Relaxed structures from a DFT study of Au on Ta's site at the 1/2⟨111⟩ 71° mixed dislocation in Ta (Im-3m)

They can include metastable forms and reference structures, such as a clean host or a free molecule. Learned potentials proposed many of the starting structures, and made any amorphous part.

The defect in the dipole's cell (AuTa413), relaxed in PBEsol with the first 225 atoms held:
414
Lattice="30.8487 0 -0.4737 1.2608 27.9065 0.4453 0 0 8.5265" pbc="T T T"
Ta 18.21 3.347 -0.18
Ta 26.488 3.178 -0.105
Ta 22.396 5.496 -0.124
Ta 30.56 5.538 -0.113
Ta 26.447 7.771 -0.126
Ta 18.468 7.927 -0.065
Ta 14.782 10.532 0.032
Ta 14.874 15.332 0.028
Ta 7.152 10.682 0.148
Ta 10.999 13.112 0.087
Ta 3.541 8.005 0.234
Ta 10.897 8.396 0.165
Ta 4.018 3.467 0.433
Ta 8.194 5.916 0.442
Ta 8.321 1.388 0.553
Ta 16.731 1.161 0.71
Ta 12.544 3.618 0.685
Ta 20.988 3.244 0.791
Ta 25.112 5.465 0.83
Ta 16.938 5.655 0.817
Ta 29.119 7.811 0.797
Ta 29.246 3.231 0.864
Ta 21.11 7.844 0.857
Ta 17.312 10.373 0.935
Ta 13.34 8.198 1.018
Ta 13.573 13.009 0.996
Ta 13.613 17.757 0.997
Ta 9.647 20.142 1.04
Ta 13.698 22.417 1.038
Ta 9.606 24.735 1.019
Ta 5.402 26.893 0.951
Ta 6.077 8.172 1.098
Ta 9.707 10.812 1.052
Ta 9.69 15.467 1.05
Ta 13.751 26.983 1.077
Ta 2.459 5.63 1.303
Ta 2.677 1.157 1.415
Ta 6.875 3.611 1.431
Ta 11.108 1.388 1.567
Ta 19.551 1.027 1.691
Ta 15.388 3.482 1.689
Ta 11.217 5.923 1.664
Ta 23.741 3.183 1.763
Ta 27.831 5.48 1.782
Ta 19.676 5.563 1.765
Ta 23.771 7.785 1.788
Ta 19.88 10.25 1.843
Ta 15.867 8.04 1.885
Ta 8.526 8.387 1.937
Ta 16.119 12.861 1.906
Ta 16.213 17.662 1.913
Ta 8.203 26.988 1.936
Ta 12.26 10.707 1.957
Ta 8.401 13.1 2.016
Ta 12.291 15.434 1.957
Ta 8.356 17.796 2.011
Ta 12.322 20.127 1.968
Ta 16.417 22.349 1.992
Ta 8.263 22.433 1.974
Ta 12.353 24.729 1.994
Ta 4.626 10.489 2.079
Ta 16.543 26.885 2.065
Ta 0.925 7.888 2.187
Ta 1.184 3.33 2.306
Ta 5.258 5.752 2.266
Ta 5.515 1.293 2.397
Ta 9.711 3.66 2.478
Ta 13.907 1.295 2.568
Ta 26.488 3.178 2.737
Ta 18.21 3.347 2.662
Ta 22.396 5.496 2.718
Ta 30.56 5.538 2.73
Ta 14.147 5.773 2.69
Ta 26.447 7.771 2.716
Ta 18.468 7.927 2.778
Ta 14.782 10.532 2.874
Ta 10.998 13.112 2.929
Ta 14.874 15.332 2.871
Ta 10.988 17.809 2.925
Ta 14.983 20.069 2.899
Ta 10.982 22.448 2.926
Ta 6.848 24.683 2.892
Ta 10.978 27.022 2.926
Ta 10.897 8.396 3.007
Ta 7.152 10.682 2.99
Ta 15.106 24.668 2.965
Ta 3.541 8.005 3.076
Ta 4.018 3.467 3.275
Ta 8.194 5.916 3.284
Ta 8.321 1.388 3.396
Ta 12.544 3.618 3.527
Ta 16.731 1.161 3.552
Ta 20.988 3.244 3.633
Ta 29.119 7.81 3.639
Ta 29.246 3.231 3.706
Ta 25.112 5.465 3.672
Ta 16.938 5.655 3.659
Ta 21.11 7.844 3.699
Ta 17.312 10.373 3.777
Ta 13.573 13.009 3.838
Ta 13.613 17.757 3.839
Ta 5.402 26.893 3.793
Ta 6.078 8.172 3.94
Ta 13.341 8.199 3.86
Ta 9.707 10.812 3.894
Ta 9.69 15.466 3.893
Ta 9.647 20.142 3.882
Ta 13.698 22.417 3.88
Ta 9.606 24.735 3.861
Ta 13.751 26.983 3.919
Ta 2.459 5.63 4.145
Ta 2.677 1.157 4.257
Ta 6.875 3.611 4.273
Ta 11.108 1.388 4.409
Ta 19.551 1.027 4.533
Ta 15.388 3.482 4.531
Ta 11.216 5.923 4.506
Ta 23.74 3.183 4.605
Ta 27.831 5.48 4.624
Ta 19.676 5.563 4.607
Ta 23.771 7.785 4.63
Ta 15.867 8.04 4.727
Ta 19.88 10.25 4.685
Ta 16.119 12.861 4.748
Ta 8.527 8.387 4.779
Ta 12.26 10.707 4.799
Ta 12.291 15.434 4.799
Ta 16.213 17.662 4.755
Ta 12.322 20.127 4.81
Ta 16.417 22.349 4.834
Ta 8.263 22.433 4.816
Ta 12.353 24.729 4.836
Ta 8.203 26.988 4.778
Ta 4.626 10.489 4.921
Ta 8.401 13.1 4.858
Ta 8.356 17.796 4.853
Ta 16.543 26.885 4.907
Ta 0.925 7.888 5.029
Ta 1.184 3.33 5.148
Ta 5.258 5.752 5.108
Ta 5.515 1.293 5.239
Ta 9.711 3.66 5.32
Ta 13.907 1.295 5.41
Ta 18.21 3.347 5.504
Ta 14.147 5.773 5.532
Ta 26.488 3.178 5.58
Ta 22.396 5.496 5.561
Ta 30.56 5.538 5.572
Ta 26.447 7.771 5.558
Ta 18.468 7.927 5.62
Ta 14.782 10.532 5.716
Ta 14.874 15.332 5.713
Ta 14.984 20.069 5.741
Ta 6.848 24.683 5.734
Ta 10.897 8.396 5.849
Ta 7.152 10.682 5.833
Ta 10.999 13.113 5.771
Ta 10.988 17.809 5.767
Ta 10.982 22.448 5.768
Ta 15.106 24.668 5.807
Ta 10.978 27.022 5.768
Ta 3.541 8.005 5.918
Ta 4.018 3.467 6.117
Ta 8.194 5.916 6.127
Ta 8.321 1.388 6.238
Ta 16.731 1.161 6.394
Ta 12.544 3.618 6.369
Ta 20.988 3.244 6.476
Ta 29.246 3.231 6.548
Ta 25.112 5.465 6.514
Ta 16.938 5.655 6.501
Ta 21.11 7.843 6.541
Ta 29.119 7.811 6.482
Ta 17.312 10.373 6.619
Ta 5.402 26.893 6.635
Ta 13.341 8.198 6.702
Ta 9.707 10.812 6.736
Ta 13.573 13.009 6.68
Ta 9.69 15.467 6.735
Ta 13.613 17.757 6.681
Ta 9.647 20.142 6.724
Ta 13.698 22.417 6.722
Ta 9.606 24.735 6.703
Ta 6.077 8.172 6.782
Ta 13.751 26.983 6.761
Ta 2.459 5.63 6.987
Ta 2.677 1.157 7.099
Ta 6.875 3.611 7.115
Ta 11.108 1.388 7.251
Ta 11.217 5.923 7.347
Ta 19.551 1.027 7.376
Ta 23.741 3.183 7.447
Ta 15.388 3.482 7.373
Ta 19.676 5.563 7.45
Ta 27.831 5.48 7.467
Ta 23.771 7.785 7.473
Ta 19.88 10.25 7.527
Ta 15.867 8.04 7.57
Ta 8.527 8.387 7.621
Ta 12.26 10.707 7.641
Ta 16.119 12.861 7.591
Ta 12.291 15.434 7.642
Ta 16.213 17.662 7.598
Ta 8.203 26.988 7.62
Ta 8.401 13.1 7.7
Ta 8.356 17.796 7.695
Ta 12.322 20.127 7.653
Ta 16.417 22.349 7.676
Ta 8.263 22.433 7.659
Ta 12.353 24.729 7.678
Ta 16.543 26.885 7.75
Ta 4.626 10.49 7.763
Ta 0.925 7.888 7.871
Ta 1.184 3.33 7.99
Ta 5.258 5.752 7.95
Ta 5.515 1.293 8.081
Ta 9.712 3.66 8.162
Ta 13.907 1.295 8.252
Ta 14.147 5.772 8.374
Ta 10.988 17.809 8.61
Ta 14.983 20.069 8.584
Ta 10.982 22.448 8.611
Ta 6.848 24.683 8.577
Ta 15.106 24.668 8.65
Ta 10.978 27.022 8.611
Ta 22.346 0.926 -0.165
Ta 30.351 10.194 -0.191
Ta 30.262 14.944 -0.199
Ta 22.48 10.157 -0.083
Ta 26.402 12.449 -0.135
Ta 22.52 14.914 -0.081
Ta 26.383 17.079 -0.116
Ta 30.688 1.017 -0.037
Ta 18.662 12.714 -0.026
Ta 7.094 15.405 0.149
Ta 19.144 22.258 0.097
Ta 3.28 12.8 0.208
Ta 23.533 24.297 0.222
Ta 19.359 26.753 0.203
Ta 27.773 26.512 0.355
Ta 27.879 21.971 0.453
Ta 25.235 19.534 0.728
Ta 25.117 0.885 0.826
Ta 25.102 10.104 0.832
Ta 29 12.504 0.769
Ta 25.082 14.79 0.834
Ta 28.957 17.21 0.778
Ta 21.218 12.585 0.885
Ta 17.435 15.199 0.94
Ta 21.322 17.391 0.883
Ta 17.623 19.983 0.979
Ta 5.537 22.378 1.029
Ta 1.22 24.438 0.955
Ta 5.829 12.968 1.112
Ta 5.744 17.719 1.108
Ta 21.92 22.144 1.057
Ta 17.877 24.568 1.092
Ta 2.086 10.319 1.183
Ta 1.966 15.115 1.181
Ta 1.745 19.911 1.167
Ta 22.187 26.621 1.185
Ta 26.389 24.227 1.265
Ta 30.571 26.611 1.36
Ta 30.834 22.149 1.498
Ta 27.733 10.118 1.745
Ta 27.683 14.82 1.738
Ta 31.47 17.43 1.672
Ta 27.891 0.922 1.819
Ta 23.8 12.484 1.801
Ta 19.979 15.055 1.85
Ta 23.846 17.227 1.799
Ta 27.589 19.506 1.807
Ta 20.228 19.872 1.872
Ta 4.059 24.585 1.927
Ta 0.728 12.634 2.146
Ta 4.516 15.277 2.084
Ta 4.331 20.026 2.052
Ta 24.844 21.981 2.061
Ta 20.693 24.436 2.063
Ta 24.991 26.516 2.181
Ta 29.216 24.291 2.318
Ta 30.271 14.933 2.648
Ta 22.346 0.928 2.677
Ta 30.351 10.193 2.651
Ta 26.401 12.451 2.707
Ta 26.393 17.12 2.71
Ta 22.751 19.726 2.739
Ta 30.01 19.732 2.674
Ta 30.689 1.02 2.806
Ta 22.48 10.157 2.759
Ta 18.661 12.714 2.816
Ta 22.522 14.917 2.762
Ta 18.782 17.539 2.821
Ta 2.562 26.755 2.815
Ta 2.789 22.286 2.935
Ta 19.147 22.257 2.937
Ta 7.093 15.405 2.991
Ta 6.978 20.104 2.962
Ta 19.361 26.752 3.045
Ta 3.282 12.798 3.05
Ta 3.165 17.592 3.054
Ta 23.544 24.292 3.063
Ta 27.774 26.519 3.198
Ta 27.882 21.984 3.297
Ta 28.998 12.506 3.611
Ta 28.943 17.222 3.607
Ta 25.208 19.534 3.585
Ta 25.117 0.888 3.669
Ta 25.104 10.105 3.675
Ta 21.218 12.584 3.729
Ta 25.091 14.806 3.667
Ta 21.316 17.386 3.724
Ta 17.434 15.199 3.782
Ta 17.625 19.983 3.821
Ta 1.218 24.437 3.796
Ta 21.924 22.152 3.896
Ta 5.536 22.378 3.873
Ta 17.878 24.568 3.934
Ta 2.087 10.316 4.025
Ta 5.83 12.968 3.954
Ta 1.967 15.118 4.022
Ta 5.744 17.719 3.951
Ta 1.719 19.907 4.004
Ta 22.19 26.617 4.027
Ta 26.382 24.241 4.108
Ta 30.574 26.611 4.203
Ta 30.825 22.141 4.344
Ta 31.466 17.425 4.523
Ta 27.735 10.119 4.587
Ta 23.8 12.486 4.642
Ta 27.695 14.82 4.586
Ta 23.841 17.23 4.645
Ta 27.574 19.502 4.643
Ta 27.891 0.921 4.662
Ta 19.979 15.056 4.692
Ta 20.227 19.873 4.72
Ta 4.056 24.584 4.769
Ta 4.516 15.276 4.926
Ta 4.32 20.027 4.893
Ta 24.84 21.996 4.915
Ta 20.691 24.441 4.904
Ta 0.73 12.633 4.987
Ta 24.991 26.521 5.023
Ta 29.207 24.288 5.158
Ta 22.345 0.929 5.52
Ta 30.352 10.192 5.493
Ta 26.399 12.451 5.549
Ta 30.275 14.922 5.48
Ta 30.016 19.733 5.538
Ta 30.689 1.018 5.648
Ta 22.481 10.159 5.601
Ta 22.524 14.916 5.604
Ta 26.371 17.11 5.554
Ta 22.75 19.729 5.582
Ta 18.662 12.714 5.658
Ta 18.784 17.54 5.665
Ta 2.562 26.756 5.658
Ta 7.093 15.406 5.832
Ta 6.975 20.103 5.804
Ta 2.789 22.284 5.774
Ta 19.146 22.258 5.78
Ta 3.282 12.798 5.894
Ta 3.16 17.595 5.894
Ta 23.537 24.301 5.903
Ta 19.358 26.755 5.887
Ta 27.77 26.518 6.043
Ta 27.896 21.974 6.149
Ta 28.956 17.187 6.433
Ta 25.207 19.571 6.444
Ta 25.117 0.886 6.512
Ta 25.105 10.106 6.517
Ta 28.999 12.504 6.453
Ta 25.096 14.816 6.517
Ta 21.22 12.586 6.57
Ta 17.433 15.199 6.624
Ta 21.315 17.389 6.568
Ta 1.219 24.438 6.636
Ta 17.621 19.982 6.663
Ta 21.909 22.151 6.737
Ta 5.537 22.378 6.714
Ta 5.83 12.969 6.796
Ta 5.741 17.719 6.793
Ta 1.704 19.907 6.847
Ta 17.877 24.569 6.776
Ta 2.086 10.316 6.867
Ta 1.971 15.113 6.866
Ta 26.383 24.223 6.941
Ta 22.185 26.622 6.868
Ta 30.568 26.606 7.046
Ta 30.831 22.147 7.183
Ta 27.734 10.119 7.429
Ta 27.688 14.809 7.426
Ta 31.464 17.428 7.364
Ta 27.891 0.92 7.503
Ta 23.8 12.486 7.482
Ta 19.978 15.056 7.533
Ta 23.853 17.241 7.484
Au 27.627 19.401 7.477
Ta 20.224 19.876 7.562
Ta 4.057 24.584 7.611
Ta 4.33 20.028 7.731
Ta 20.689 24.439 7.746
Ta 0.728 12.636 7.834
Ta 4.517 15.277 7.768
Ta 24.77 22.028 7.752
Ta 24.993 26.516 7.864
Ta 29.195 24.269 8.005
Ta 22.774 19.729 8.427
Ta 30.081 19.733 8.373
Ta 18.785 17.54 8.506
Ta 2.562 26.754 8.5
Ta 6.98 20.104 8.646
Ta 2.802 22.291 8.616
Ta 3.17 17.591 8.735

The defect in the dipole's cell (AuTa413), relaxed in PBEsol with the first 219 atoms held:
414
Lattice="30.8487 0 -0.4737 1.2608 27.9065 0.4453 0 0 8.5265" pbc="T T T"
Ta 18.21 3.347 -0.18
Ta 30.353 10.195 -0.191
Ta 26.488 3.178 -0.105
Ta 22.396 5.496 -0.124
Ta 30.56 5.538 -0.113
Ta 26.447 7.771 -0.126
Ta 18.468 7.927 -0.065
Ta 30.692 1.021 -0.037
Ta 14.782 10.532 0.032
Ta 7.152 10.682 0.148
Ta 10.999 13.112 0.087
Ta 7.092 15.407 0.147
Ta 3.541 8.005 0.234
Ta 10.897 8.396 0.165
Ta 3.28 12.8 0.208
Ta 4.018 3.467 0.433
Ta 8.194 5.916 0.442
Ta 8.321 1.388 0.553
Ta 12.544 3.618 0.685
Ta 20.988 3.244 0.791
Ta 25.112 5.465 0.83
Ta 16.938 5.655 0.817
Ta 29.119 7.811 0.797
Ta 29.246 3.231 0.864
Ta 21.11 7.844 0.857
Ta 13.34 8.198 1.018
Ta 9.647 20.142 1.04
Ta 5.534 22.376 1.026
Ta 9.606 24.735 1.019
Ta 5.402 26.893 0.951
Ta 6.077 8.172 1.098
Ta 9.707 10.812 1.052
Ta 5.829 12.969 1.112
Ta 9.69 15.467 1.05
Ta 5.74 17.719 1.105
Ta 13.751 26.983 1.077
Ta 2.086 10.318 1.183
Ta 2.459 5.63 1.303
Ta 2.677 1.157 1.415
Ta 6.875 3.611 1.431
Ta 11.108 1.388 1.567
Ta 15.388 3.482 1.689
Ta 11.217 5.923 1.664
Ta 23.741 3.183 1.763
Ta 27.831 5.48 1.782
Ta 19.676 5.563 1.765
Ta 23.771 7.785 1.788
Ta 15.867 8.04 1.885
Ta 8.526 8.387 1.937
Ta 4.061 24.584 1.924
Ta 8.203 26.988 1.936
Ta 12.26 10.707 1.957
Ta 8.401 13.1 2.016
Ta 8.356 17.796 2.011
Ta 4.319 20.026 2.043
Ta 8.263 22.433 1.974
Ta 12.353 24.729 1.994
Ta 4.626 10.489 2.079
Ta 4.515 15.278 2.082
Ta 0.925 7.888 2.187
Ta 1.184 3.33 2.306
Ta 5.258 5.752 2.266
Ta 5.515 1.293 2.397
Ta 9.711 3.66 2.478
Ta 13.907 1.295 2.568
Ta 26.488 3.178 2.737
Ta 18.21 3.347 2.662
Ta 22.396 5.496 2.718
Ta 30.56 5.538 2.73
Ta 14.147 5.773 2.69
Ta 26.447 7.771 2.716
Ta 30.353 10.195 2.651
Ta 30.692 1.021 2.806
Ta 18.468 7.927 2.778
Ta 2.568 26.757 2.815
Ta 14.782 10.532 2.874
Ta 10.998 13.112 2.929
Ta 10.988 17.809 2.925
Ta 10.982 22.448 2.926
Ta 6.848 24.683 2.892
Ta 10.978 27.022 2.926
Ta 10.897 8.396 3.007
Ta 7.152 10.682 2.99
Ta 7.092 15.407 2.989
Ta 3.157 17.596 3.046
Ta 6.974 20.103 2.959
Ta 3.541 8.005 3.076
Ta 3.28 12.8 3.051
Ta 4.018 3.467 3.275
Ta 8.194 5.916 3.284
Ta 8.321 1.388 3.396
Ta 12.544 3.618 3.527
Ta 20.988 3.244 3.633
Ta 29.119 7.81 3.639
Ta 29.246 3.231 3.706
Ta 25.112 5.465 3.672
Ta 16.938 5.655 3.659
Ta 21.11 7.844 3.699
Ta 5.402 26.893 3.793
Ta 6.078 8.172 3.94
Ta 13.341 8.199 3.86
Ta 9.707 10.812 3.894
Ta 9.69 15.466 3.893
Ta 5.74 17.719 3.947
Ta 9.647 20.142 3.882
Ta 5.534 22.376 3.869
Ta 9.606 24.735 3.861
Ta 13.751 26.983 3.919
Ta 2.086 10.318 4.026
Ta 5.829 12.969 3.954
Ta 2.459 5.63 4.145
Ta 2.677 1.157 4.257
Ta 6.875 3.611 4.273
Ta 11.108 1.388 4.409
Ta 15.388 3.482 4.531
Ta 11.216 5.923 4.506
Ta 23.74 3.183 4.605
Ta 27.831 5.48 4.624
Ta 19.676 5.563 4.607
Ta 23.771 7.785 4.63
Ta 15.867 8.04 4.727
Ta 8.527 8.387 4.779
Ta 12.26 10.707 4.799
Ta 8.263 22.433 4.816
Ta 4.061 24.584 4.767
Ta 12.353 24.729 4.836
Ta 8.203 26.988 4.778
Ta 4.626 10.489 4.921
Ta 8.401 13.1 4.858
Ta 4.515 15.278 4.924
Ta 8.356 17.796 4.853
Ta 4.319 20.026 4.885
Ta 0.925 7.888 5.029
Ta 1.184 3.33 5.148
Ta 5.258 5.752 5.108
Ta 5.515 1.293 5.239
Ta 9.711 3.66 5.32
Ta 13.907 1.295 5.41
Ta 18.21 3.347 5.504
Ta 14.147 5.773 5.532
Ta 30.353 10.195 5.493
Ta 30.692 1.021 5.648
Ta 26.488 3.178 5.58
Ta 22.396 5.496 5.561
Ta 30.56 5.538 5.572
Ta 26.447 7.771 5.558
Ta 18.468 7.927 5.62
Ta 14.782 10.532 5.716
Ta 6.848 24.683 5.734
Ta 2.568 26.757 5.657
Ta 10.897 8.396 5.849
Ta 7.152 10.682 5.833
Ta 10.999 13.113 5.771
Ta 7.092 15.407 5.831
Ta 10.988 17.809 5.767
Ta 6.974 20.103 5.801
Ta 10.982 22.448 5.768
Ta 10.978 27.022 5.768
Ta 3.541 8.005 5.918
Ta 3.28 12.8 5.893
Ta 3.157 17.596 5.889
Ta 4.018 3.467 6.117
Ta 8.194 5.916 6.127
Ta 8.321 1.388 6.238
Ta 12.544 3.618 6.369
Ta 20.988 3.244 6.476
Ta 29.246 3.231 6.548
Ta 25.112 5.465 6.514
Ta 16.938 5.655 6.501
Ta 21.11 7.843 6.541
Ta 29.119 7.811 6.482
Ta 5.402 26.893 6.635
Ta 13.341 8.198 6.702
Ta 9.707 10.812 6.736
Ta 9.69 15.467 6.735
Ta 9.647 20.142 6.724
Ta 5.534 22.376 6.711
Ta 9.606 24.735 6.703
Ta 6.077 8.172 6.782
Ta 5.829 12.969 6.796
Ta 5.74 17.719 6.789
Ta 13.751 26.983 6.761
Ta 2.086 10.318 6.868
Ta 2.459 5.63 6.987
Ta 2.677 1.157 7.099
Ta 6.875 3.611 7.115
Ta 11.108 1.388 7.251
Ta 11.217 5.923 7.347
Ta 23.741 3.183 7.447
Ta 15.388 3.482 7.373
Ta 19.676 5.563 7.45
Ta 27.831 5.48 7.467
Ta 23.771 7.785 7.473
Ta 15.867 8.04 7.57
Ta 8.527 8.387 7.621
Ta 12.26 10.707 7.641
Ta 4.061 24.584 7.609
Ta 8.203 26.988 7.62
Ta 8.401 13.1 7.7
Ta 8.356 17.796 7.695
Ta 4.319 20.026 7.727
Ta 8.263 22.433 7.659
Ta 12.353 24.729 7.678
Ta 4.626 10.49 7.763
Ta 4.515 15.278 7.767
Ta 0.925 7.888 7.871
Ta 1.184 3.33 7.99
Ta 5.258 5.752 7.95
Ta 5.515 1.293 8.081
Ta 9.712 3.66 8.162
Ta 13.907 1.295 8.252
Ta 14.147 5.772 8.374
Ta 2.568 26.757 8.5
Ta 10.988 17.809 8.61
Ta 6.974 20.103 8.643
Ta 10.982 22.448 8.611
Ta 6.848 24.683 8.577
Ta 10.978 27.022 8.611
Ta 3.157 17.596 8.731
Ta 22.342 0.925 -0.156
Ta 30.258 14.95 -0.195
Ta 22.482 10.154 -0.088
Ta 26.404 12.453 -0.137
Ta 22.516 14.887 -0.097
Ta 18.658 12.711 -0.036
Ta 19.183 22.235 0.083
Ta 19.378 26.734 0.206
Ta 23.555 24.278 0.273
Ta 27.777 26.533 0.374
Ta 27.922 22.01 0.505
Ta 16.735 1.157 0.71
Ta 25.114 0.894 0.836
Ta 25.105 10.105 0.829
Ta 29 12.514 0.768
Ta 25.095 14.812 0.816
Ta 28.933 17.241 0.771
Ta 25.14 19.571 0.796
Ta 17.312 10.371 0.933
Ta 21.219 12.573 0.877
Ta 17.422 15.197 0.928
Ta 21.291 17.334 0.875
Ta 13.572 13.009 0.995
Ta 13.609 17.758 0.991
Ta 17.624 19.983 0.954
Ta 13.699 22.421 1.034
Ta 1.236 24.449 0.962
Ta 22.029 22.087 1.069
Ta 17.904 24.555 1.094
Ta 1.961 15.117 1.182
Ta 1.701 19.908 1.156
Ta 22.192 26.607 1.199
Ta 26.407 24.273 1.305
Ta 30.586 26.626 1.366
Ta 30.846 22.161 1.501
Ta 19.553 1.026 1.694
Ta 27.736 10.121 1.744
Ta 27.687 14.827 1.739
Ta 31.46 17.43 1.681
Ta 27.891 0.928 1.825
Ta 19.879 10.247 1.84
Ta 23.805 12.481 1.791
Ta 19.962 15.029 1.84
Ta 23.839 17.202 1.778
Ta 27.548 19.548 1.833
Ta 20.21 19.852 1.819
Ta 16.116 12.86 1.901
Ta 16.208 17.664 1.899
Ta 12.288 15.434 1.955
Ta 12.323 20.129 1.964
Ta 16.426 22.351 1.981
Ta 0.727 12.639 2.149
Ta 20.733 24.412 2.081
Ta 16.553 26.882 2.066
Ta 25.038 22.026 2.189
Ta 24.984 26.529 2.211
Ta 29.242 24.315 2.344
Ta 30.257 14.951 2.646
Ta 22.342 0.93 2.688
Ta 26.405 12.454 2.702
Ta 22.516 14.907 2.741
Ta 26.374 17.133 2.698
Ta 22.742 19.688 2.692
Ta 30.003 19.745 2.663
Ta 22.482 10.156 2.754
Ta 18.657 12.71 2.811
Ta 18.778 17.535 2.798
Ta 14.872 15.333 2.865
Ta 14.984 20.074 2.887
Ta 19.182 22.239 2.918
Ta 2.789 22.282 2.93
Ta 15.117 24.667 2.963
Ta 19.374 26.742 3.049
Ta 23.558 24.294 3.105
Ta 27.777 26.535 3.219
Ta 27.951 22.021 3.352
Ta 16.734 1.159 3.552
Ta 29.001 12.512 3.609
Ta 28.932 17.24 3.614
Ta 25.166 19.528 3.628
Ta 25.113 0.894 3.679
Ta 25.107 10.105 3.671
Ta 21.221 12.578 3.718
Ta 25.096 14.806 3.665
Ta 21.304 17.37 3.704
Ta 17.311 10.37 3.775
Ta 13.571 13.009 3.836
Ta 17.428 15.201 3.772
Ta 13.607 17.759 3.832
Ta 17.611 19.986 3.797
Ta 1.234 24.449 3.804
Ta 21.98 22.118 3.917
Ta 13.697 22.422 3.874
Ta 17.905 24.555 3.933
Ta 1.961 15.117 4.024
Ta 1.699 19.909 3.998
Ta 22.191 26.608 4.041
Ta 26.394 24.259 4.151
Ta 30.585 26.625 4.209
Ta 30.842 22.163 4.343
Ta 19.552 1.024 4.538
Ta 31.462 17.429 4.523
Ta 27.737 10.119 4.587
Ta 23.802 12.479 4.633
Ta 27.689 14.828 4.58
Ta 23.823 17.207 4.622
Ta 27.889 0.927 4.667
Ta 19.88 10.247 4.682
Ta 16.116 12.859 4.745
Ta 19.963 15.035 4.673
Ta 16.203 17.661 4.739
Ta 27.554 19.547 4.673
Ta 20.223 19.852 4.679
Ta 12.289 15.433 4.796
Ta 12.319 20.129 4.806
Ta 16.419 22.356 4.821
Ta 20.716 24.423 4.917
Ta 16.551 26.883 4.909
Ta 0.727 12.639 4.991
Ta 24.895 21.981 5.006
Ta 24.977 26.519 5.051
Ta 29.231 24.309 5.188
Ta 22.342 0.925 5.53
Ta 26.403 12.453 5.543
Ta 30.257 14.951 5.489
Ta 26.376 17.123 5.545
Ta 22.732 19.682 5.52
Ta 30.003 19.747 5.509
Ta 22.482 10.153 5.596
Ta 22.521 14.899 5.591
Ta 18.77 17.536 5.65
Ta 18.657 12.708 5.652
Ta 14.869 15.332 5.706
Ta 14.971 20.074 5.726
Ta 19.165 22.241 5.769
Ta 2.787 22.282 5.772
Ta 15.112 24.669 5.804
Ta 19.371 26.743 5.891
Ta 23.538 24.271 5.95
Ta 27.768 26.526 6.057
Ta 27.908 22.005 6.196
Ta 16.735 1.156 6.395
Ta 25.113 0.891 6.521
Ta 25.107 10.103 6.514
Ta 29 12.512 6.453
Ta 25.105 14.791 6.502
Ta 28.929 17.244 6.459
Ta 21.29 17.352 6.535
Ta 25.151 19.504 6.474
Ta 17.312 10.372 6.617
Ta 21.217 12.571 6.561
Ta 17.424 15.196 6.613
Ta 17.577 19.984 6.633
Ta 1.234 24.449 6.647
Ta 13.571 13.008 6.678
Ta 13.606 17.759 6.676
Ta 21.945 22.094 6.748
Ta 13.697 22.421 6.718
Ta 1.699 19.908 6.84
Ta 17.902 24.554 6.777
Ta 1.96 15.117 6.865
Ta 22.185 26.602 6.884
Ta 26.393 24.255 6.991
Ta 30.58 26.623 7.05
Ta 30.841 22.163 7.187
Ta 19.552 1.021 7.38
Ta 27.737 10.119 7.429
Ta 27.69 14.825 7.425
Ta 23.833 17.142 7.444
Ta 31.458 17.43 7.365
Ta 27.89 0.927 7.508
Ta 19.879 10.247 7.524
Ta 23.802 12.476 7.476
Ta 19.969 15.047 7.52
Ta 27.523 19.542 7.529
Ta 20.127 19.849 7.496
Ta 16.117 12.861 7.587
Ta 12.287 15.433 7.639
Ta 16.196 17.658 7.585
Ta 12.316 20.13 7.648
Ta 16.41 22.357 7.667
Ta 0.726 12.639 7.833
Ta 24.916 22.002 7.845
Ta 20.736 24.393 7.764
Ta 16.552 26.88 7.751
Ta 24.98 26.517 7.892
Ta 29.235 24.309 8.029
Au 22.671 19.588 8.33
Ta 30 19.747 8.346
Ta 26.361 17.137 8.39
Ta 14.869 15.332 8.549
Ta 18.775 17.534 8.484
Ta 14.974 20.074 8.575
Ta 2.788 22.282 8.615
Ta 15.113 24.667 8.647
